Simulation summary

- monoclinic HfO2 (P21/c), N on O's site next to Y on Hf's site: HSE06 (remark: the host may rearrange around N_O–Y_Hf(+1)) metastable E(1+/0) - E_VBM 2.06 eV, metastable E_CBM - E(1+/0) 3.62 eV
- ordered Hf0.5Zr0.5O2 (Pc, monoclinic), F on the O site next to Sr on the Hf site, chemically ordered alloy: HSE06 metastable E(0/1-) - E_VBM 0.80 eV, metastable E_CBM - E(0/1-) 4.78 eV, metastable E(1-/2-) - E_VBM 5.52 eV, metastable E_CBM - E(1-/2-) 0.07 eV, metastable E(2-/3-) - E_VBM 5.42 eV, metastable E_CBM - E(2-/3-) 0.16 eV
- monoclinic O2Zr (P2_1/c, monoclinic), Al on the Zr site next to Sc on the Zr site: r²SCAN (remark: the host may rearrange around Al_Zr–Sc_Zr(0)) metastable E(0/1-) - E_VBM 0.54 eV
- α-quartz O2Si, oxygen divacancy: r²SCAN (remark: v_O–v_O(+4) may not be converged) metastable E(4+/3+) - E_VBM 2.40 eV